Simulation summary

With RPBE//rev-vdW-DF2, we obtain for the reaction CNH2* → CNH* + H* on Pt(111) (remark: not checked against measurements) a ΔEr (each adsorbed species calculated separately) of 0.65 eV. With RPBE//rev-vdW-DF2, we obtain for Ni(CH3CH(CH2)NCHCHNCH(CH3)CH3)* → Ni* + CH3CH(CH2)NCHCHNCH(CH3)CH3* on the Al-terminated NiAl(100) surface (remark: this method puts whole depositions too far uphill) a ΔEr (each adsorbed species calculated separately) of -0.42 eV. With RPBE//rev-vdW-DF2, we obtain for the formation of C* and O* from surface-bound CO on the (110) facet of Mo with preadsorbed Br at an areal density of 6.2 nm⁻² (cell cross-section 1.12 nm^2) (remark: not checked against measurements) a ΔEr (each adsorbed species calculated separately) of -1.09 eV. Calculations on the reaction Cl* + H* → HCl(g) (recombinative desorption) at two bonded surface atoms (Ga-Cl and As-H) on otherwise clean GaAs(110) (1.35 nm² cell) with rev-vdW-DF2//r²SCAN+rVV10 (remark: not checked against measurements) yield a reaction energy ΔEr to the isolated products of 1.12 eV, a reaction energy with products still adsorbed of 0.87 eV and a desorption energy of the gaseous product of 0.25 eV. Calculations on the reaction Ir(Me-amd)(CO)2* → Ir(CH3NC(CH3)NCH2)(CO)2* + H* on Ir(111) precovered with 6.2 CN per nm² (1.61 nm² cell, Me-amd: N,N'-dimethylacetamidinate) with RPBE//rev-vdW-DF2 (remark: this method puts whole depositions too far uphill; the layer rearranges into a higher form than its reference, and a lower one may exist; the search may have missed a lower arrangement of the layer) yield a ΔEr (each adsorbed species calculated separately) of 2.78 eV. With PBE0-D3(BJ) on r²SCAN+rVV10 geometries, we obtain for the reaction Al-O + NH3 → Al-NH2 + H-O of one molecule with one Al-O bond in Al3O3N (amorphous) (a single 1.98 Å bond taken as typical, Al under attack has 3 Al–O and 2 Al–N bonds, leaving O bridges 3 Al with angles of 88° and 123° to the attacked bond) (remark: the same calculation in r2SCAN+rVV10 missed its lab check on reaction energies; a learned potential made the glass; other bonds change too; the search is unsure in glasses with a metal) an energy of the product minus that of the free molecule plus the empty glass of 2.17 eV. Calculations on N2H4(ads) → NH2NH(ads) + H(ads) on chd-precovered (1.2 nm⁻²) Ru(10-15) (1.69 nm² cell, chd: 1,3-cyclohexadiene) with RPBE//rev-vdW-DF2 (remark: not checked against measurements) yield a ΔEr (each adsorbed species calculated separately) of -0.58 eV. Calculations on SiH3Cl* → SiH3* + Cl* over Si-terminated NiSi2(111) in the presence of 5.2 CH2CHCH2 per nm² (cell cross-section 1.15 nm^2) with rev-vdW-DF2 (remark: not checked against measurements; the surface itself rearranges; the layer has a lower arrangement that the search missed; the search may have missed a lower arrangement of the layer) yield a ΔEr (each adsorbed species calculated separately) of -0.39 eV. With r²SCAN+rVV10//rev-vdW-DF2, we obtain for the reaction AlH(CH3)2* → AlH(CH3)* + CH3* on Al/Ir-terminated IrAl(110) precovered with 7.8 Cl per nm² (1.02 nm² cell) (remark: this method puts whole depositions too far uphill; an adsorbed state may be short-lived; it may split as it lands; the layer rearranges into a higher form than its reference, and a lower one may exist) a ΔEr (each adsorbed species calculated separately) of -0.64 eV. Calculations on the reaction Al(Me-amd)(CH3)* → Al(CH3)* + Me-amd* on Al/Cu-terminated θ-CuAl2(101) (Me-amd: N,N'-dimethylacetamidinate) with r²SCAN+rVV10//rev-vdW-DF2 (remark: this method puts whole depositions too far uphill) yield a ΔEr (each adsorbed species calculated separately) of 0.37 eV. Calculations on the reaction Ni(CH3C(CH2)CH3)Cl* → NiCl* + CH3C(CH2)CH3* on Al-terminated Ni2Al3(10-11) with RPBE//rev-vdW-DF2 (remark: this method puts whole depositions too far uphill) yield a ΔEr (each adsorbed species calculated separately) of -0.32 eV. Calculations on the reaction SiH2I2* → SiH2I* + I* on Si-terminated tetragonal MoSi2(112) precovered with 1.8 C6H6 per nm² (cell cross-section 1.65 nm^2) with rev-vdW-DF2 (remark: not checked against measurements; an adsorbed state may be short-lived) yield a ΔEr (each adsorbed species calculated separately) of -1.16 eV.